the potassium aluminum sulfide KAlS₂ (C2/c) was studied in SCAN, where its average electron effective mass equals 0.35 m₀.

Within r²SCAN, Al3As2Sb (P63mc) (remark: doubtful) is found to have an average electron effective mass of 0.36 m₀.

Within r²SCAN, the strontium calcium gold phosphide SrCaAuP (Cm) (remark: doubtful) is found to have an average electron effective mass of 0.47 m₀.

Mg2CdZnO4 (Cmmm) was studied in PBEsol+U, where its average electron effective mass equals 0.21 m₀.

Mg₅Se₄Te (I-4m2) was studied in rVV10, where its average electron effective mass equals 0.18 m₀.

MoPt₂Se₂S₃Te (P1) was studied in r2SCAN+rVV10 (remark: doubtful), where its average electron effective mass equals 1.29 m₀.

Within mTASK, Sc2InN3 (I4/mmm) (remark: doubtful) is found to have an average electron effective mass of 0.37 m₀.

Within MS2, Mg₂SnGe₂O₈ (C2/m) is found to have an average electron effective mass of 0.31 m₀.

Within rev-vdW-DF2, GeBi₂Se₄ (R3m) is found to have an average electron effective mass of 0.27 m₀.

MgCdSeTe (R3m) was studied in GGA-PBEsol, where its average electron effective mass equals 0.12 m₀.

Within LDA, a two-dimensional (2D) nanosheet of Bi₂STeI₂ (Pm) (1 layer thick) is found to have an average electron effective mass of 0.23 m₀.

the gadolinium yttrium scandium oxide Gd₃YSc₄O₁₂ (Pm) was studied in GGA-PBEsol (remark: doubtful), where its average electron effective mass equals 4.37 m₀.

the calcium zinc selenide CaZnSe₂ (Cmmm) was studied in GGA-PBEsol, where its average electron effective mass equals 0.21 m₀.

InGa₃AlP₄Sb (Pm) was studied in MS0 (remark: doubtful: the gap is so narrow that the bands may be inverted), where its average electron effective mass equals 0.12 m₀.

Na₂LaSbS₄ (P2/m) was studied in r²SCAN (remark: doubtful), where its average electron effective mass equals 0.40 m₀.

Within r2SCAN+D3(BJ), a two-dimensional (2D) nanosheet of hafnium tin platinum selenide HfSnPtSe₆ (R3) (2-layer slab) is found to have an average electron effective mass of 1.44 m₀.